Simulation summary

At the one-shot HSE06 on r²SCAN+rVV10 orbitals and geometries level, a free-standing HfO2 slab (parent phase: antipolar orthorhombic Pbca, orientation: (100), cation layers: 2) (indices based on a 10.0 × 5.2 × 5.0 Å unit cell, bare surfaces) (remark: not checked against measurements; the k-mesh can miss a band edge) shows an electron affinity from the bulk CBM, averaged over both surfaces of 2.12 eV. At the HSE06 on r²SCAN+rVV10 geometries level, a free-standing (100) film of 6 cation layers cut from monoclinic (P21/c) Hf0.5Zr0.5O2 (Hf and Zr in alternate planes, with 2 HF taken up on each face per 27 Å² cell) (remark: not checked against measurements; sensitive to the arrangement of H; the k-mesh can miss a band edge) shows an electron affinity from the bulk CBM, averaged over both surfaces of 3.41 eV. According to r²SCAN+rVV10, a free-standing (111) film of 4 cation layers cut from polar orthorhombic (Pca21) ZrO2 (polar axis c, with 1 × (F⁻ added on the positive face and O replaced by F on the negative face) per 46 Å² cell) (remark: not checked against measurements; the k-mesh can miss a band edge) has an E_vac − E_CBM(bulk) at the positive polar face of 3.16 eV and an electron affinity from the bulk CBM at the negative polar surface of 2.86 eV.